{"compound": "InSc6Zn", "space_group": "P4/mmm", "method": "HSE06", "density of states within about 0.4 eV of the Fermi energy [states/eV per atom]": 1.080}
{"compound": "Co7Fe8Re", "space_group": "Cmmm", "system": "middle pair", "method": "r2SCAN", "density of states within about 0.4 eV of the Fermi energy [states/eV per atom]": 0.470, "spin polarisation of the electronic states near the Fermi level [%]": -25.38, "total magnetic moment per cell [μB]": 73.49, "highest spin moment of any atom [μB]": 3.161}
{"compound": "IrB (iridium monoboride)", "space_group": "P6_3/mmc", "system": "Al on the B site, substitution level 1/16", "method": "r2SCAN+rVV10", "density of states within about 0.4 eV of the Fermi energy [states/eV per atom]": 0.152}
{"compound": "Al2Cu9Y3", "space_group": "C2/m", "method": "HSEsol", "density of states within about 0.4 eV of the Fermi energy [states/eV per atom]": 0.422}